First-principles data

| compound | case | theory | remark | total electron-impact ionization cross section at 12 eV [Å²] | total electron-impact ionization cross section at 15 eV [Å²] | total electron-impact ionization cross section at 20 eV [Å²] | total electron-impact ionization cross section at 30 eV [Å²] | total electron-impact ionization cross section at 50 eV [Å²] | total electron-impact ionization cross section at 70 eV [Å²] |
|---|---|---|---|---|---|---|---|---|---|
| gaseous WF5(NEt2) | name: (diethylamido)pentafluorotungsten | binary-encounter-Bethe (BEB) theory on G0W0 levels//ωB97X-D3(BJ) | not checked against measurements | 0.156 | 0.949 | 5.06 | 12.4 | 19.6 | 22.1 |
| gaseous SiMe3(NCO) | name: (isocyanato)trimethylsilane | binary-encounter-Bethe (BEB) theory on G0W0 levels//ωB97X-D3(BJ) | not checked against measurements | 0.250 | 1.53 | 5.39 | 11.1 | 15.9 | 17.1 |